DFT results

formula; symmetry; system; functional; remark; surface energy [J/m2]; lab value
Pb2SSe; P4/mmm, #123; (1 1 0) slab, 12.2-Å-thick slab; revPBE; doubtful: it includes the strain energy of another functional's geometry; 0.14; -
stishovite (SiO2); P42/mnm; (001) surface, 4.0 Å film; PBEsol; doubtful: it includes the strain energy of another functional's geometry; 3.33; SiO2 (amorphous): mean surface energy = 0.26 J/m² (siloxane (Si-O-Si) surface)
HgCd2S2Se; P3m1, #156; (11-20) slab, 6.4-Å-thick slab; r²SCAN; doubtful: it includes the strain energy of another functional's geometry; 0.37; -
BaCd2SbBi; P3m1, #156; (11-20) slab, 7.4-Å-thick slab; SevenNet-l3i5 (machine-learned potential); -; 0.30; -